formula	symmetry	case	functional	remark	E_f [eV]
SnSi5 (tin silicide)	I-4m2, tetragonal	neutral silicon antisite on the tin site (Si_{Sn}), 30-atom simulation cell, Si-rich chemical potentials	RPBE	doubtful: it includes the strain energy of another functional's geometry	-0.11
SnOS	P213	neutral S vacancy, 24-atom cell, from the pure elements	vdW-DF2	doubtful: it includes the strain energy of another functional's geometry	0.44